DFT results

Within r²SCAN, K₂CaThF₈ (potassium calcium thorium fluoride) in I-4m2 is found to have a mh (∥ ab) of 8.5 m₀ and a hole effective mass along [001] of 3.4 m₀.
MgMoO₄·H₂O in P-1 was studied in r²SCAN, where its mh* (26° from c*) equals 6.2 m₀, its mh at 20° to [100] equals 13 m₀ and its hole effective mass at 44° from the normal to the ac plane equals 25 m₀.
Within r²SCAN+rVV10, Cs₅CuPoO₂ in P4/mmm is found to have a mh (∥ ab) of 2.0 m₀ and a hole effective mass along [001] of 41 m₀.
Within r²SCAN+rVV10, K2SrGeCl6 in R3 is found to have a mh (∥ ab) of 2.1 m₀ and a hole effective mass along [001] of 2.2 m₀.
Within r²SCAN+rVV10, VSbS₄ in C2/m is found to have a hole effective mass along [001] of 0.82 m₀, a hole mass along the b-axis of 2.2 m₀ and a hole effective mass along a* of 12 m₀.
C₂₄H₂₄CoN₆O₄ in P-1 was studied in r²SCAN+rVV10, where its effective mass of holes in the a direction equals 4.5 m₀.
Cs₂PtBrCl₅ in I4mm was studied in r²SCAN+rVV10, where its mh (∥ ab) equals 4.8 m₀ and its hole effective mass along [001] equals 4.2 m₀.
ScNpMoO6 in P42nm was studied in r²SCAN, where its mh (∥ ab) equals 28 m₀ and its hole effective mass along [001] equals 16 m₀.
Within r²SCAN, Cu2ZrSe3 in C2/m is found to have a hole mass along the b-axis of 0.30 m₀, a mh* (22° from c*) of 1.7 m₀ and a hole mass mh at 4 degrees from [10−1] of 2.2 m₀.
Within r²SCAN, Rb₃NaOs₂O₈ (rubidium sodium osmium oxide) in P-3m1 is found to have a mh (∥ ab) of 12 m₀ and a hole effective mass along [001] of 31 m₀.
Within r²SCAN+U, ScVSbO₆ in C2/c is found to have a hole mass mh at 20 degrees from [10−1] of 5.6 m₀, a hole mass along the b-axis of 7.6 m₀ and a hole mass mh at 12 degrees from [101] of 13 m₀.
Bi₂MgSnO₆ (bismuth magnesium tin oxide) in R3 was studied in r²SCAN, where its mh (∥ ab) equals 3.2 m₀ and its hole effective mass along [001] equals 3.5 m₀.
C₁₂H₃₂CuF₂N₄O₄ in P-1 was studied in r²SCAN+rVV10, where its hole mass mh at 8 degrees from [011] equals 16 m₀.
RaN in C2/m was studied in r²SCAN+rVV10, where its hole mass along the b-axis equals 2.7 m₀, its mh at 5° to the (100) plane normal equals 3.6 m₀ and its effective mass of holes at 5° to the c-axis equals 8.8 m₀.
Tl₂InGaCl₆ (thallium indium gallium chloride) in R-3 was studied in r²SCAN+rVV10, where its mh (∥ ab) equals 1.2 m₀ and its hole effective mass along [001] equals 1.8 m₀.
Within r²SCAN+rVV10, Rb₃Y₂SbTe₆ in C2/m is found to have a hole mass along the b-axis of 0.82 m₀, an effective mass of holes in the a direction of 0.83 m₀ and a hole effective mass perpendicular to the ab plane of 14 m₀.
Within r²SCAN+rVV10, TlAgPb₂Cl₆ (thallium silver lead chloride) in R3 is found to have a mh (∥ ab) of 9.6 m₀ and a hole effective mass along [001] of 7.7 m₀.
Within r²SCAN, La2PH2I in P-3m1 is found to have a mh (∥ ab) of 0.32 m₀.
Within r²SCAN, Lu₂Te₄O₁₁ in C2/c is found to have an effective mass of holes at 3° to the c-axis of 1.2 m₀ and a hole mass transverse to that direction of 6.4 m₀.
Within r²SCAN+rVV10, Ba3Ti2S7 in Cmmm is found to have an effective mass of holes in the a direction of 0.93 m₀, a hole mass along the b-axis of 1.9 m₀ and a hole effective mass along [001] of 11 m₀.
Within r²SCAN+U+rVV10, Cs₃KMn₂Br₈ (cesium potassium manganese bromide) in P-3m1 is found to have a mh (∥ ab) of 2.4 m₀ and a hole effective mass along [001] of 12 m₀.
Ba₂ZnGeO in P2₁/m was studied in r²SCAN+rVV10, where its hole mass along the b-axis equals 0.11 m₀, its hole effective mass along [001] equals 2.1 m₀ and its hole effective mass along a* equals 6.6 m₀.
Within r²SCAN+rVV10, C₇H₆FNO₄ in C2/c is found to have a hole mass along the b-axis of 9.0 m₀, a mh at 4° to the (100) plane normal of 13 m₀ and an effective mass of holes at 4° to the c-axis of 28 m₀.
BaSr₂MgSi₂O₈ in P-3m1 was studied in r²SCAN, where its mh (∥ ab) equals 8.3 m₀ and its hole effective mass along [001] equals 1.8 m₀.